formula; symmetry; case; method; work function [eV]
Pd5Au (100); C2/m; 11.3-Å-thick slab; r2SCAN+SOC; 5.28
TaPt5; -; (110) film, about 14 Å thick ({311} on the underlying cubic axes), with Rh for the outermost Pt; PBEsol; 5.01
Ni2Se3 (0001); R-3c; 13.0-Å-thick slab; HSE06; 5.18
NbV2; P63/mmc; (10-10) surface, 4.4 Å film; r2SCAN; 4.10